Calculated properties

[r2SCAN on r2SCAN+rVV10 geometries] slab model of the tetragonal ZrO2 (101) surface (P42/nmc, free-standing, 8 cation layers), Miller indices refer to a 3.6 × 3.6 × 5.2 Å cell, 4 O per 45 Å² cell on each surface replaced by 2 F each (remark: not checked against measurements): bulk energy of the parent phase with respect to monoclinic P21/c bulk = 79.8 meV per cation
[PBEsol on r2SCAN+rVV10 geometries] a free-standing (001) film of 6 cation layers cut from tetragonal (P42/nmc) HfO2, indexed on a 3.6 × 3.6 × 5.2 Å cell, 1×2 cell, bare (remark: not checked against measurements): bulk energy of the parent phase with respect to monoclinic P21/c bulk = 134.8 meV per cation
[one-shot HSE06 on r2SCAN+rVV10 orbitals and geometries] isolated slab with 3 metal-atom layers built from bulk P21/c Hf0.5Zr0.5O2 in the (001) orientation, alternating Hf/Zr atomic layers, clean surfaces (remark: not checked against measurements): bulk energy of the parent phase with respect to monoclinic P21/c bulk = 0.1 meV per cation